V<sub>2</sub>Mn<sub>12</sub>P<sub>7</sub> (P-6, hexagonal); r²SCAN; elastic shear modulus 88.3 GPa; modulus of elasticity 217 GPa; Poisson's ratio (μ) 0.23; density 6.17 g cm⁻³; hydrostatic bulk modulus 131 GPa; universal elastic anisotropy index 0.11
ordered W<sub>0.25</sub>Mo<sub>0.75</sub>Se<sub>0.5</sub>S<sub>1.5</sub> (P-6m2, hexagonal); r²SCAN+rVV10 shifted to the HSE06 gap; refractive index in the long-wavelength limit 3.49; ε<sub>inf</sub> 12.2; n at 589 nm 4.48; birefringence Δn at long wavelengths 0.775; Δn(589 nm) 1.754; threshold energy for direct absorption of 1 per micrometer 1.97 eV
Rb<sub>4</sub>BiNp<sub>3</sub>S<sub>8</sub> (R-3m, rhombohedral); HSE06; theoretical band-gap energy 1.6 eV
C<sub>9</sub>H<sub>9</sub>F<sub>3</sub>N<sub>2</sub>O<sub>3</sub>S (P2<sub>1</sub>, monoclinic); r²SCAN+rVV10; mean Bader atomic volume of carbon 6.9 Å^3; mean Bader atomic volume of hydrogen 5.1 Å^3; mean Bader atomic volume of oxygen 17.1 Å^3; mean Bader atomic volume of nitrogen 12.3 Å^3; mean Bader atomic volume of sulfur 26.4 Å^3; mean Bader atomic volume of fluorine 14.6 Å^3
Fe<sub>3</sub>Pd<sub>12</sub>Cu (P4/mmm, tetragonal); r²SCAN; volume 14 A^3/atom
Cs<sub>3</sub>Cu<sub>2</sub>NpCl<sub>9</sub> (P-3m1, trigonal); r²SCAN+U+rVV10; largest on-site spin moment (sphere-integrated) 2.91 μB
rhombohedral BiCl₆K₂Rb (No. 146); r²SCAN+rVV10; m*<sub>DOS</sub> (electrons) 3.5 m0; effective density of states in the conduction band at 300 K 1.7e+20 cm⁻³; spacing of the two lowest CBs 0.09 eV; hole effective mass m<sub>p</sub>* 16 m0; effective hole mass for density of states calculations 13 m0; effective density of states for holes at T = 300 K 1.1e+21 cm⁻³
CuTaO3 (Pnma); r²SCAN; hydrostatic bulk modulus 192 GPa
K<sub>2</sub>HgO<sub>2</sub> (I4/mmm, tetragonal); r²SCAN; C11 46.0 GPa; C12 19.5 GPa; C13 22.3 GPa; C33 105 GPa; C44 10.1 GPa; C66 22.3 GPa
KB<sub>5</sub>O<sub>7</sub>(OH)<sub>2</sub> (P2<sub>1</sub>/c, monoclinic); HSE06; theoretical band-gap energy 7.7 eV
La<sub>2</sub>Pd<sub>9</sub>Al<sub>16</sub> (Immm, orthorhombic); r²SCAN; nearest-neighbour Pd–Al distance 2.49 Å; nearest-neighbour La–Pd distance 3.31 Å
CsBi(CO<sub>3</sub>)<sub>2</sub> (C2/c, monoclinic); HSE06; theoretical band-gap energy 5.8 eV
C<sub>15</sub>H<sub>15</sub>ClN<sub>2</sub>O<sub>3</sub> (P-1, triclinic); r²SCAN+rVV10; per-atom electron population of the occupied N(2p) states 3.8; mean energy of the filled nitrogen 2p states measured from the valence band edge -5.30 eV; per-atom electron population of the occupied Cl(3p) states 5.0; mean energy of the filled chlorine 3p states measured from the valence band edge -2.69 eV
YFeNiSi<sub>2</sub> (I-4m2, tetragonal); r²SCAN; electronic density of states at the Fermi level N(E<sub>F</sub>) 0.55 per eV per atom
Ce<sub>2</sub>Rh<sub>2</sub>Ga (C2/c, monoclinic); r²SCAN; C11 120 GPa; C12 72.0 GPa; C13 63.0 GPa; C22 105 GPa; C23 78.2 GPa; C33 128 GPa
SrPt<sub>2</sub>GaGe (P4/nmm, tetragonal); r²SCAN; DOS at E<sub>F</sub> with SOC 0.44 per eV per atom
KCaAlTe<sub>3</sub> (Cmcm, orthorhombic); r²SCAN+rVV10 shifted to the HSE06 gap; refractive index n<sub>a</sub> at 589 nm 2.55; refractive index n<sub>b</sub> at 589 nm 2.49; n (E ∥ c, λ = 589 nm) 2.56
Ta4Ru2N (Fd-3m); r²SCAN; mean Bader atomic volume of tantalum 13.8 Å^3; mean Bader atomic volume of ruthenium 19.3 Å^3; mean Bader atomic volume of nitrogen 10.3 Å^3
NiAs-type IrSb, recoil-free γ-ray resonance absorption by iridium-193; r²SCAN; isomeric shift of iridium referred to Ir metal -0.59 mm/s
Rb4RhSbCl12 (P4/mmm); r²SCAN+rVV10; nearest-neighbour Rh–Cl distance 2.36 Å; nearest-neighbour Sb–Cl distance 2.39 Å; nearest-neighbour Rb–Cl distance 3.32 Å
BaZn<sub>2</sub>(AsO<sub>4</sub>)<sub>2</sub> (P2<sub>1</sub>/c, monoclinic); r²SCAN; C44 25.7 GPa; C55 14.8 GPa; C66 26.3 GPa; C15 -3.9 GPa; C25 -1.5 GPa; C35 5.0 GPa
La4Co4Ga (C2/m); r²SCAN; nearest-neighbour Co–Co distance 2.33 Å; nearest-neighbour Co–Ga distance 2.50 Å; nearest-neighbour La–Co distance 2.87 Å
C<sub>16</sub>H<sub>32</sub>N<sub>2</sub>O<sub>9</sub> (C2, monoclinic); r²SCAN + spin-orbit coupling; SOC-corrected r2SCAN band gap 5.52 eV
KTeO2F (P21/c); r²SCAN; E<sub>f</sub> -1.8 eV/atom
Pd<sub>6</sub>In<sub>2</sub>Te (P-62m, hexagonal); r²SCAN; abs. cross section per particle volume (small sphere in water, 400–700 nm) 21 μm²/μm³; abs. cross section per particle volume (small sphere in water, 700–1350 nm) 4.3 μm²/μm³
Pd<sub>6</sub>Au<sub>5</sub>In (Cmmm, orthorhombic); r²SCAN; interband ε<sub>2</sub> at 3 eV 9.6; interband ε<sub>2</sub> at 5 eV 5.1
YNi<sub>2</sub>P<sub>2</sub> (I4/mmm, tetragonal); r²SCAN; resistivity–mean free path product along the worst axis 17.6 ×10⁻¹⁶ Ω m²
CaAg<sub>2</sub>(CO<sub>3</sub>)<sub>2</sub> (P-3, trigonal); r²SCAN+rVV10; E<sub>f</sub> -1.5 eV/atom
MgTiMoO6 (P42nm); r²SCAN shifted to the HSE06 gap; refractive index in the long-wavelength limit 2.50; ε<sub>inf</sub> 6.23; n at 589 nm 2.68; birefringence Δn at long wavelengths 0.069; Δn(589 nm) 0.055; threshold energy for direct absorption of 1 per micrometer 3.10 eV
TaSe<sub>3</sub> (P2<sub>1</sub>/m, monoclinic); r²SCAN+rVV10; C44 22.8 GPa; C55 9.1 GPa; C66 39.6 GPa; C15 -1.4 GPa; C25 -0.4 GPa; C35 0.5 GPa
Ca<sub>3</sub>Zn<sub>9</sub>Al<sub>2</sub> (Immm, orthorhombic); r²SCAN; C44 40.5 GPa; C55 35.3 GPa; C66 48.6 GPa
La<sub>6</sub>Co<sub>2</sub>Pt (P-31m, trigonal); r²SCAN+rVV10; reflectivity (450 nm) 55 %; reflectivity (550 nm) 53 %; reflectivity (633 nm) 54 %; reflectivity (650 nm) 55 %